Computed values

Ba3CdV2O9 [P-3m1, No. 164], cell parameters taken from Ba3CdTa2O9; DFT (PBE); CBM effective mass: 1.57 m_e
CdZn2S2Se [P3m1, No. 156], cell parameters taken from MgZn2S2Se; PBEsol+D3(BJ); CBM effective mass: 0.13 m_e
ordered ZnSe0.25Te0.75 [R3m, No. 160]; DFT (PBEsol); CBM effective mass: 0.09 m_e
MgCdZnS3 [P3m1, No. 156], biaxial ε∥ = +1.2%, (0001) plane; r2SCAN+D3(BJ); CBM effective mass: 0.21 m_e
BiSbO4 [I4_1/a, No. 88], under 5 GPa pressure; DFT (PBE); CBM effective mass: 0.76 m_e
GeSi5 [Pm, No. 6], sheared by +1.2% between the [010] and [001] axes; DFT (PBE); CBM effective mass: 0.36 m_e
Cd2Zn6SeS5Te2 [Cmm2], +2% biaxial strain in the (001) plane, other dimensions held; DFT (PBE); CBM effective mass: 0.10 m_e
h-BN [P6_3/mmc, No. 194]; DFT (LDA); CBM effective mass: 0.50 m_e
ordered YTa0.5Nb0.5O4 [C2, No. 5]; mBJ; CBM effective mass: 3.27 m_e
ordered K0.5Li0.5MnO2 [Pmm2, No. 25]; DFT (PBEsol) (remark: doubtful); CBM effective mass: 3.22 m_e
ZnSiO3 [Cm, No. 8], biaxial ε∥ = +2%, (001) plane; DFT (PBEsol); CBM effective mass: 0.30 m_e
BaPbHfZrO6 [Pmmm, No. 47], uniaxial ε_[010] = +2%, ε⊥ = 0; DFT (PBEsol) (remark: doubtful); CBM effective mass: 0.68 m_e
VNbO5 [Pm]; DFT (PBE) (remark: doubtful); CBM effective mass: 1.00 m_e
TaSbO5 [Amm2, No. 38]; RPBE; CBM effective mass: 0.48 m_e
PbGeO2 [P4/nmm, No. 129]; rev-vdW-DF2; CBM effective mass: 0.37 m_e
ordered In0.25Ga0.75P0.75As0.25 [Cm, No. 8], biaxial ε∥ = -3%, (001) plane; DFT (PBEsol); CBM effective mass: 0.13 m_e
AlNbO4 [Pbcn, No. 60], biaxial ε∥ = -1.2%, (001) plane; DFT (r2SCAN); CBM effective mass: 1.21 m_e
CSnO4 [P2_1, No. 4]; DFT (r2SCAN); CBM effective mass: 0.49 m_e
Ba2SnTiO6 [Amm2], +1% uniaxial strain along [001]; DFT (PBE); CBM effective mass: 0.44 m_e
ordered Mg0.5Zn0.5WO4 [P2, No. 3]; DFT (LDA); CBM effective mass: 1.67 m_e
BaPO3 [P2_1/c, No. 14], uniaxial ε_[100] = +3%, ε⊥ = 0; rSCAN; CBM effective mass: 1.44 m_e
KLuHf2O6 [Amm2, No. 38], under 8 GPa pressure; DFT (PBEsol); CBM effective mass: 0.49 m_e
ordered In0.5Al0.5N [Cm, No. 8]; DFT (r2SCAN); CBM effective mass: 0.20 m_e
ordered Sn0.5Si0.5C [P6_3mc, No. 186]; DFT (r2SCAN); CBM effective mass: 0.31 m_e
CdHgZn2S4 [P3m1]; DFT (r2SCAN); CBM effective mass: 0.15 m_e
MgSn5O6 [P4mm, No. 99]; r2SCAN+D3(BJ); CBM effective mass: 0.37 m_e
LiHTaNbO6 [R3, No. 146]; SCAN (remark: doubtful); CBM effective mass: 1.81 m_e
WTeO6 [P4mm]; LDA+U; CBM effective mass: 0.30 m_e
ScInN2 [C2/m], -2.25% biaxial strain in the (001) plane; RPBE; CBM effective mass: 0.42 m_e
YSc2InN4 [I4/mmm, No. 139]; DFT (PBEsol); CBM effective mass: 0.32 m_e
ordered CdHf0.5Zr0.5O3 [I4/m, No. 87]; DFT (PBE); CBM effective mass: 0.28 m_e
ordered Tl3Si0.5Ge0.5F7 [Cmmm, No. 65], under 6 GPa pressure; LAK; CBM effective mass: 0.48 m_e